Simulation summary

InGa2Al2Sb5 (space group Imm2)
functional: PET-OMAD-S+D3(BJ) (machine-learned potential)
remark: without LO-TO splitting
top optical phonon: 330 cm⁻¹

Y$_2$Al$_3$As$_2$ (space group C2/m)
functional: PET-MAD-S 1.6 (machine-learned potential)
remark: without LO-TO splitting
top optical phonon: 283 cm⁻¹

In2GaSb3 (space group I-4m2)
functional: GGA-PBE
remark: without LO-TO splitting
top optical phonon: 192 cm⁻¹

FeCu$_4$Al$_5$ (space group C2/m)
functional: PET-OMat-S (machine-learned potential)
remark: without LO-TO splitting
top optical phonon: 373 cm⁻¹

CrAu3 (space group Pm-3m)
functional: GGA-PBEsol
remark: without LO-TO splitting
top optical phonon: 191 cm⁻¹

HfTaNbC$_3$ (space group I4mm)
functional: GGA-PBE
remark: without LO-TO splitting
top optical phonon: 631 cm⁻¹

Hf$_3$NbC$_4$ (space group R$\bar{3}$m)
functional: PET-OMat-S (machine-learned potential)
remark: without LO-TO splitting
top optical phonon: 686 cm⁻¹

Ru$_4$Cu$_3$Al$_3$ (space group C2/m)
functional: PET-OMat-S (machine-learned potential)
remark: without LO-TO splitting
top optical phonon: 345 cm⁻¹

Ta$_2$CSe (space group Imm2)
functional: GGA-PBEsol
remark: without LO-TO splitting
top optical phonon: 539 cm⁻¹

InGa$_2$P$_2$As (space group Imm2)
functional: GGA-PBEsol
remark: without LO-TO splitting
top optical phonon: 346 cm⁻¹

RuNiAl$_2$ (space group P4/mmm)
functional: MACE-MPA-0 (machine-learned potential)
remark: without LO-TO splitting
top optical phonon: 375 cm⁻¹

PtPd3Ni2Si3 (space group Amm2)
functional: SevenNet-l3i5 (machine-learned potential)
remark: without LO-TO splitting
top optical phonon: 382 cm⁻¹

GeSb2Se4 (space group R-3m)
functional: GGA-PBEsol
remark: without LO-TO splitting
top optical phonon: 201 cm⁻¹

TiSnSe4 (space group P2/m)
functional: DFT-LDA
remark: without LO-TO splitting
top optical phonon: 271 cm⁻¹

WFeCo$_2$P$_2$ (space group Pmn2$_1$)
functional: MACE-MPA-0 (machine-learned potential)
remark: without LO-TO splitting
top optical phonon: 417 cm⁻¹

HfVO$_4$ (space group Pc)
functional: GGA-PBE
remark: without LO-TO splitting
top optical phonon: 718 cm⁻¹